* MnCr2VO8 (space group C2/m): PBE+U formation energy -2.00 eV per atom
* Fe3Co2Pd (space group Cmmm): GGA-PBE formation energy 0.02 eV per atom
* CdInAlO4 (space group R3m): GGA-PBEsol formation energy -1.96 eV per atom
* Ga8NAs4Sb3 (space group P3m1): PET-OMat-S (machine-learned potential) formation energy -0.10 eV per atom
* Al5Co2MnPtCu (space group Pm): DFT-LDA (remark: doubtful: it includes the strain energy of another functional's geometry) formation energy -0.55 eV per atom
* CaPbZrTiO6 (space group Pmm2): MACE-MPA-0 (machine-learned potential) (remark: doubtful: it relaxed to a cell whose proportions differ from the given one's by over 8%) formation energy -2.90 eV per atom
* CuFeSeTe (space group R3m): WC (remark: doubtful: it includes the strain energy of another functional's geometry) formation energy 0.04 eV per atom
* wurtzite AlSb (space group P6_3mc), starting prototype: wurtzite: GGA-PBE formation energy -0.17 eV per atom; vs expt.: AlSb (F-43m): formation enthalpy -12.034 kcal/mol (298 K)
* C14 ScMn2 (space group P6_3/mmc): PET-OMat-S (machine-learned potential) formation energy -0.18 eV per atom
* Hf2TiVN4 (space group P2/m): GGA-PBE formation energy -1.48 eV per atom
* HfTaC2 (space group P4/mmm): PET-OMAD-S (machine-learned potential) formation energy -0.89 eV per atom
* SnSb (space group P4/mmm): GGA-PBE formation energy 0.02 eV per atom
* Ni12AsP2 (space group Pm): GGA-PBE formation energy -0.21 eV per atom
* α-GeS: DFT-LDA (remark: doubtful: it includes the strain energy of another functional's geometry) formation energy -0.36 eV per atom; vs expt.: formation enthalpy -69 kJ/mol (298 K)
* CeAg2Ga2 (space group I4/mmm): GGA-PBEsol formation energy -0.33 eV per atom
* NiCo2Sn2 (space group P3m1): GGA-PBEsol (remark: doubtful: it includes the strain energy of another functional's geometry) formation energy -0.05 eV per atom